r²SCAN+U gives CuMg8Mn7O24 (P-1) a maximum atomic magnetic moment μ<sub>max</sub> of 2.65 μB, a magnetization of 0.45 T, an absolute DOS spin polarization at E<sub>F</sub> of 100 % and an energetic preference for ferromagnetism over the lowest-lying alternative ordering of -30 meV per magnetic atom. r2SCAN meta-GGA gives LiGd<sub>2</sub>SiB<sub>3</sub>O<sub>10</sub> (P2<sub>1</sub>) an atomic volume of 9.6 Å^3/atom. r²SCANh predicts that Ba<sub>7</sub>NiNb<sub>16</sub>O<sub>48</sub> (P1) has a calculated band gap of 3.34 eV. r²SCANh predicts that Cu<sub>16</sub>AlB<sub>15</sub>OSe<sub>31</sub> (P1) has an atomic volume of 17.0 Å^3/atom. r2SCAN meta-GGA predicts that the (001) surface of CaY2O4 (Pnma) has an ionisation potential from a semi-local functional of 6.08 eV and a semilocal electron affinity χ = E<sub>vac</sub> − E<sub>C</sub> of 1.82 eV. r2SCAN meta-GGA gives Ti<sub>4</sub>Re<sub>2</sub>O (Fd-3m) a formation energy per atom of -1.01 eV per atom. r²SCAN+rVV10 gives Ca<sub>3</sub>CdO<sub>4</sub> (P4/nmm) a G of 76 GPa and a modulus of elasticity of 191 GPa. r2SCAN meta-GGA predicts that interstitial H in Hf26N35 (C2/m) has a binding energy for single-H insertion of -0.20 eV, a change in cell volume induced by one extra hydrogen atom of -0.6 Å³ and a total magnetic moment of the cell with one extra H atom relative to the pristine cell of 0.00 μB. r2SCAN meta-GGA gives the (20-21) surface plane of ZrNb<sub>6</sub>Al<sub>5</sub> (P6/mmm) an E<sub>vac</sub> − E<sub>F</sub> of 4.15 eV. r²SCAN, with the LDA for the positron predicts that TiTaMo4 (Cmmm) has a lifetime of delocalized positrons in the perfect lattice of 110 ps. r2SCAN meta-GGA predicts that CaSb<sub>2</sub>O<sub>4</sub> (P2<sub>1</sub>/m) has a calculated direct gap E<sub>g</sub>^dir of 3.23 eV. r²SCAN+rVV10 predicts that K<sub>2</sub>Th<sub>5</sub>Sb<sub>6</sub> (R-3m) has a net magnetic moment μ of 0.00 μB per atom. r2SCAN meta-GGA predicts that Ba<sub>4</sub>Sc<sub>2</sub>Nb<sub>10</sub>O<sub>17</sub>F<sub>2</sub> (I4/mmm) has a bulk modulus of 159 GPa. r²SCAN+rVV10, for its lowest face predicts that KLiZnGeP<sub>4</sub> (I-4) has a surface formation energy per unit area of 0.42 J/m2. HSE06 hybrid DFT predicts that In<sub>2</sub>TiO<sub>5</sub> (Cmcm) has a calculated band gap of 4.20 eV. r2SCAN meta-GGA predicts that Rb<sub>3</sub>La<sub>2</sub>AuS<sub>4</sub> (P2/m) has a net magnetic moment μ of 0.00 μB per atom.